* ZrCl4 adsorbate on Si(111) with a complete Si–F termination layer, coverage 0.87 per nm², reacted: split into ZrFCl3 (with F from the surface, on F) and Cl (on Si), 1 Zr-Cl bond opened: rev-vdW-DF2//r2SCAN+rVV10 (remark: not checked against measurements; an idealized termination; other products may be lower) reactive adsorption energy from the gas (negative if exothermic) -0.37 eV
* trisilylamine adsorbed on fluorinated anatase TiO2(101), with 5.2 terminal F and 5.2 bridging F per nm², coverage 0.86 per nm², reacted: split into Si3NH7F (with F from the surface, on F) and H2 (unbound), 2 Si-H bonds opened and 1 H-H bond formed: RPBE-D3//r2SCAN+rVV10 (remark: not checked against measurements; electrons probably enter the slab's conduction band, so it's sensitive to the cell and method; other products may be lower) reactive adsorption energy from the gas (negative if exothermic) -1.39 eV